Task: estimate the r2SCAN+rVV10 result for rhombohedral lanthanum cobalt manganite.
Answer: density of electronic states g(E) within roughly 0.2 eV on either side of the Fermi level 0.441 states/eV per atom, spin polarisation in the vicinity of the Fermi level -100 % and largest on-site spin moment 2.751 μ_B

Task: estimate the r2SCAN+SOC result for the (110) surface of Mg5Zr4 [I4/mmm] (13.9 Å film).
Answer: density of electronic states g(E) within roughly 0.2 eV on either side of the Fermi level 1.126 states/eV per atom

Task: estimate the WC result for a (10-11) film of AuAg4 (about 10 Å thick ({733} on the underlying cubic axes), with Cu for the outermost Ag).
Answer: density of electronic states g(E) within roughly 0.2 eV on either side of the Fermi level 0.248 states/eV per atom

Q: What does GGA-PBEsol give for the (1 0 0) facet of monoclinic CsCaMnCl$_6$ [C2, monoclinic] (film thickness 6.9 Å)?
A: The largest on-site spin moment is 3.453 μ_B.

Q: What does HSE give for the (11$\bar{2}$0) facet of rhombohedral lithium niobite (LiNbO$_2$) [R3m, rhombohedral] (film thickness 10.1 Å)?
A: The calculated bandgap energy is 0.95 eV.

Task: estimate the HSE result for a neutral zinc antisite on the magnesium site (Zn$_\text{Mg}$) in monoclinic MgIrZn [C2/m, monoclinic] (36-atom host supercell, chemical potentials taken from the elemental phases) (remark: doubtful: it includes the strain energy of another functional's geometry).
Answer: energy of formation 0.70 eV

Q: What does r²SCAN give for Lu substituting for Y in Mg3Y3Rh2Zn [P31m] (1 in 9)?
A: The density of electronic states g(E) within roughly 0.4 eV on either side of the Fermi level is 0.609 states/eV per atom.

Task: estimate the r2SCAN+D3(BJ)-ATM result for a neutral selenium vacancy defect (Vac$_\text{Se}$) in monoclinic TeSe$_2$ [C2, monoclinic] (Te-rich case, periodic cell with 24 atoms).
Answer: energy of formation 1.15 eV

Q: What does HSE give for substitutional zirconium on the yttrium site (Zr$_\text{Y}$) in monoclinic YInGeS$_4$ [P2$_1$, monoclinic] (1 of 4 replaced)?
A: The substitutional energy is 2.12 eV.

Task: estimate the rev-vdW-DF2 result for tetragonal Ba$_4$AgIn [P4/mmm, tetragonal] (remark: doubtful: it includes the strain energy of another functional's geometry).
Answer: formation energy -0.26 eV atom⁻¹

Q: What does HISS give for monoclinic Zr$_6$C$_4$NO [C2/m, monoclinic]?
A: The density of electronic states g(E) within roughly 0.4 eV on either side of the Fermi level is 0.199 states/eV per atom and the mixing energy relative to Zr$_6$C$_5$O and Zr$_6$N$_5$O in the C2/m structure is -27.56 meV atom⁻¹.

Q: What does vdW-DF-cx give for the (11-20) surface of SrZnO2 [R-3m] (5.7 Å film)?
A: The IP is 3.80 eV.

Q: What does PET-OMat-S (machine-learned potential) give for cubic Fe$_{13}$Sn$_3$ [Pm$\bar{3}$m, cubic]?
A: The average volume per atom is 13.2 Å³/atom.

Task: estimate the HISS result for Pb substituting for Ta in 1T-TaS2 [P-3m1] (25% Pb).
Answer: density of electronic states g(E) within roughly 0.4 eV on either side of the Fermi level 0.247 states/eV per atom

Q: What does GGA-PBEsol give for the (10$\bar{1}$0) facet of hexagonal ScPtSn [P6$_3$mc, hexagonal] (film thickness 7.8 Å)?
A: The work function φ is 4.76 eV.

Q: What does PBEsol+DMFT give for Fe3Co2Pd [P4/mmm]?
A: The largest long-lived d-shell local moment in the paramagnetic state is 2.616 μ_B and the maximum short-time (τ = 0) d-shell moment is 2.815 μ_B.

Task: estimate the r2SCAN+SOC result for the (11$\bar{2}$0) facet of rhombohedral BaHfAs$_2$ [R$\bar{3}$m, rhombohedral] (film thickness 8.0 Å) (remark: doubtful: it includes the strain energy of another functional's geometry).
Answer: E$_{surf}$ 0.75 J m⁻²

Task: estimate the GGA-PBEsol result for the (0 1 0) facet of orthorhombic LaTaN$_2$O [Pbcm, orthorhombic] (film thickness 5.6 Å).
Answer: IP 4.29 eV

Task: estimate the HSE result for the (1 1 0) facet of tetragonal Co$_4$Pt$_5$Ni [P4/mmm, tetragonal] (film thickness 7.5 Å) (remark: doubtful: the cells may be in different spin or electronic states, so their differences needn't come from the stated change).
Answer: density of electronic states g(E) within roughly 0.2 eV on either side of the Fermi level 0.341 states/eV per atom, spin polarisation in the vicinity of the Fermi level -32.64 % and largest on-site spin moment 2.540 μ_B

Task: estimate the HSE result for a neutral selenium vacancy defect (Vac$_\text{Se}$) (4-fold site) in triclinic Ta$_2$MnSe$_4$ [P$\bar{1}$, triclinic] (supercell size: 28 atoms).
Answer: net spin magnetic moment per cell 0.039 μ_B and largest on-site spin moment 4.401 μ_B

Task: estimate the MACE-MPA-0 (machine-learned potential) result for cubic RhSn$_2$ [Fm$\bar{3}$m, cubic].
Answer: bulk modulus K 86 GPa

Q: What does GGA-PBEsol give for a sheet of antimony trisulfide (Sb$_2$S$_3$)?
A: The conduction band minimum below the vacuum level is 4.25 eV.

Q: What does GGA-PBEsol give for the (1 0 0) facet of orthorhombic Y$_2$ScRh$_3$ [Cmmm, orthorhombic] (film thickness 9.4 Å)?
A: The E$_{surf}$ is 1.53 J m⁻².

Task: estimate the r²SCAN result for orthorhombic Pb$_2$CdTe$_3$ [Immm, orthorhombic].
Answer: unit cell dimension a 4.497 Å, b 6.467 Å and c-axis lattice parameter 13.46 Å

Q: What does AM05 give for substitutional hafnium on the copper site (Hf$_\text{Cu}$) in orthorhombic La$_2$Cu$_2$O$_5$ [Pbam, orthorhombic] (1 of 8 replaced) (remark: doubtful: it includes the strain energy of another functional's geometry)?
A: The substitutional energy is -6.70 eV.

Task: estimate the r2SCAN+D3(BJ) result for TiSe2S [P21/m].
Answer: average volume per atom 20.4 Å³/atom

Q: What does SevenNet-0 (machine-learned potential) give for cubic LaScAl$_4$ [F$\bar{4}$3m, cubic]?
A: The G$_H$ is 24.19 GPa, the VRH Young's modulus is 65.75 GPa, the C$_{11}$ is 111.6 GPa, the C$_{12}$ is 60.67 GPa, the C$_{44}$ is 23.37 GPa and the ν (Hill average) is 0.359.

Task: estimate the BLYP result for the (1 0 1) facet of tetragonal PtPd$_2$Al [I4/mcm, tetragonal] (film thickness 11.1 Å) (remark: doubtful: it includes the strain energy of another functional's geometry).
Answer: E$_{surf}$ 0.87 J m⁻²

Q: What does PET-OMat-S (machine-learned potential) give for the (1 0 0) facet of tetragonal Cs$_2$AuMnBr$_6$ [I4/mmm, tetragonal] (film thickness 7.7 Å)?
A: The E$_{surf}$ is 0.05 J m⁻².

Task: estimate the HSE06+D3(BJ) result for CuSn3O4 [I4mm].
Answer: total magnetic moment per atom 0.12 μ_B/atom

Task: estimate the HSE result for In substituting for Cd (site 2 of 7) in MgCd7S4Se4 [P1] (1 in 14) (remark: doubtful: it includes the strain energy of another functional's geometry).
Answer: substitutional energy 1.15 eV

Task: estimate the r²SCAN result for substitutional cadmium on the scandium site (Cd$_\text{Sc}$) in tetragonal ordered Sc$_{0.8}$Al$_{0.2}$N [I4/m, tetragonal] (1 of 12 replaced).
Answer: calculated maximum gap around the Fermi energy 1.091 eV and calculated electronic gap between occupied and empty levels 0.000 eV